Q: What does DFT-r2SCAN give for an interstitial N₂ molecule in a-InGaZnO of composition In:Ga:Zn = 5:1:3 (charge 0, as an N2 molecule, with N bonded to Zn at 2.24 Å, and N bonded to no metal) (remark: a learned potential made the glass)?
A: The N–N bond distance is 1.100 Å, the highest harmonic vibrational frequency of the defect atoms (host fixed) is 2317 cm^-1 and the ⟨q_Bader⟩ of those N atoms is -0.07 e.

Q: What does DFT-r2SCAN give for (N₂)_i in a-InZnO (In:Zn = 2:1) (charge 0, as an N2 molecule, with N bonded to Zn at 2.32 Å, and N bonded to no metal) (remark: a learned potential made the glass)?
A: The N–N bond distance is 1.095 Å, the highest harmonic vibrational frequency of the defect atoms (host fixed) is 2365 cm^-1 and the ⟨q_Bader⟩ of those N atoms is -0.06 e.

Q: What does DFT-r2SCAN give for (N₂)_i in a-GaZnO (Ga:Zn = 1:2) (defect charge 0, in molecular form as N₂, without metal–nitrogen bonding) (remark: a learned potential made the glass)?
A: The N–N bond distance is 1.094 Å, the highest harmonic vibrational frequency of the defect atoms (host fixed) is 2403 cm^-1 and the ⟨q_Bader⟩ of those N atoms is -0.02 e.

Task: estimate the DFT-r2SCAN result for the N₂ interstitial in amorphous InGaZnO₄ with a low mass density of 5.53 g cm⁻³ (defect charge 0, in molecular form as N₂, without metal–nitrogen bonding) (remark: a learned potential made the glass).
Answer: N–N bond distance 1.092 Å, highest harmonic vibrational frequency of the defect atoms (host fixed) 2404 cm^-1 and ⟨q_Bader⟩ of those N atoms -0.03 e

Q: What does DFT-r2SCAN give for (N₂)_i in a-GaZnO (Ga:Zn = 1:5) (defect charge 0, in molecular form as N₂, without metal–nitrogen bonding) (remark: a learned potential made the glass)?
A: The N–N bond distance is 1.096 Å, the highest harmonic vibrational frequency of the defect atoms (host fixed) is 2368 cm^-1 and the ⟨q_Bader⟩ of those N atoms is -0.05 e.

Task: estimate the DFT-r2SCAN result for (N₂)_i in a-GaZnO (Ga:Zn = 2:1) (charge 0, as an N2 molecule, with N bonded to no metal, and N bonded to Zn at 2.20 Å) (remark: a learned potential made the glass).
Answer: N–N bond distance 1.092 Å, highest harmonic vibrational frequency of the defect atoms (host fixed) 2399 cm^-1 and ⟨q_Bader⟩ of those N atoms -0.04 e

Task: estimate the DFT-r2SCAN result for (N₂)_i in a-InZnO (In:Zn = 1:2) (charge 0, as an N2 molecule, with N bonded to no metal, and N bonded to Zn at 2.39 Å) (remark: a learned potential made the glass).
Answer: N–N bond distance 1.097 Å, highest harmonic vibrational frequency of the defect atoms (host fixed) 2340 cm^-1 and ⟨q_Bader⟩ of those N atoms -0.07 e

Q: What does DFT-r2SCAN give for (N₂)_i in a-InGaO (In:Ga = 1:5) (defect charge 0, in molecular form as N₂, without metal–nitrogen bonding) (remark: a learned potential made the glass)?
A: The N–N bond distance is 1.095 Å, the highest harmonic vibrational frequency of the defect atoms (host fixed) is 2372 cm^-1 and the ⟨q_Bader⟩ of those N atoms is -0.05 e.